{"formula": "Chevrel phase LiMo6Se8", "xc": "r²SCAN", "E_f [eV per atom]": -0.69}